Simulation summary

At the r2SCAN shifted to the HSE06 gap level, KCr5S8 in C2/m shows a refractive index at long wavelengths of 2.86, an electronic permittivity of 8.19, a refractive index at 589 nm of 3.36, a birefringence at long wavelengths of 0.146, a birefringence at 589 nm of 0.238 and an onset of direct absorption at 1 per μm of 2.24 eV.

According to r2SCAN+U shifted to the HSE06 gap, manganic oxide (Mn2O3) in R-3 has a refractive index at long wavelengths of 2.79, an electronic permittivity of 7.77, a refractive index at 589 nm of 3.49, a birefringence at long wavelengths of 0.112, a birefringence at 589 nm of 0.564 and an onset of direct absorption at 1 per μm of 1.49 eV. In the lab, Mn2O3 (bixbyite, Ia-3) shows a refractive index of 2.45 (at 589 nm).

According to r2SCAN+U shifted to the HSE06 gap, cobalt metagermanate (CoGeO3) in R-3 has a refractive index at long wavelengths of 1.98, an electronic permittivity of 3.90, a refractive index at 589 nm of 2.01, a birefringence at long wavelengths of 0.022, a birefringence at 589 nm of 0.022 and a Abbe number of 37.

At the r2SCAN shifted to the HSE06 gap + spin-orbit coupling level, Bi2GaAlO6 in P2_1/c shows a refractive index at long wavelengths of 2.50, an electronic permittivity of 6.23, a refractive index at 589 nm of 2.64, a birefringence at long wavelengths of 0.045, a birefringence at 589 nm of 0.059 and a Abbe number of 13.

According to r2SCAN+rVV10 shifted to the HSE06 gap, TlYMgCl6 in P-31c has a refractive index at long wavelengths of 1.76, an electronic permittivity of 3.11, a refractive index at 589 nm of 1.80, a birefringence at long wavelengths of 0.002, a birefringence at 589 nm of 0.001 and a Abbe number of 33.

According to r2SCAN shifted to the HSE06 gap, CaZr(AsO4)2 in C2/m has a refractive index at long wavelengths of 1.76, an electronic permittivity of 3.10, a refractive index at 589 nm of 1.78, a birefringence at long wavelengths of 0.046, a birefringence at 589 nm of 0.047 and a Abbe number of 47.

At the r2SCAN shifted to the HSE06 gap level, Ba4LaTiNb3O15 in P3m1 shows a refractive index at long wavelengths of 2.16, an electronic permittivity of 4.67, a refractive index at 589 nm of 2.22, a birefringence at long wavelengths of 0.090, a birefringence at 589 nm of 0.099 and a Abbe number of 26.

At the r2SCAN+rVV10 shifted to the HSE06 gap level, BaAg2GeSe2S2 in C2 shows a refractive index at long wavelengths of 2.53, an electronic permittivity of 6.43, a refractive index at 589 nm of 2.74, a birefringence at long wavelengths of 0.159, a birefringence at 589 nm of 0.222 and an onset of direct absorption at 1 per μm of 2.59 eV.

At the r2SCAN+rVV10 shifted to the HSE06 gap level, K2UNpS6 in P2_1/c shows a refractive index at long wavelengths of 2.84, an electronic permittivity of 8.06, a refractive index at 589 nm of 2.80, a birefringence at long wavelengths of 0.029, a birefringence at 589 nm of 0.174 and an onset of direct absorption at 1 per μm of 1.56 eV.

According to r2SCAN shifted to the HSE06 gap, NbMnFeSi in F-43m has a refractive index at long wavelengths of 4.71, an electronic permittivity of 22.2, a refractive index at 589 nm of 6.19, an onset of direct absorption at 1 per μm of 1.86 eV, a calculated onset above band gap of 0.90 eV and an onset of direct absorption at 10 per μm of 2.13 eV.

At the r2SCAN+rVV10 shifted to the HSE06 gap level, cupric fluoborate (Cu(BF4)2) in C2/m shows a refractive index at long wavelengths of 1.38, an electronic permittivity of 1.89, a refractive index at 589 nm of 1.38, a birefringence at long wavelengths of 0.074, a birefringence at 589 nm of 0.080 and a Abbe number of 100.

According to r2SCAN shifted to the HSE06 gap, Ga2MoO4(SeO3)2 in Pnma has a refractive index at long wavelengths of 1.94, an electronic permittivity of 3.76, a refractive index at 589 nm of 1.98, a birefringence at long wavelengths of 0.157, a birefringence at 589 nm of 0.170 and a Abbe number of 32.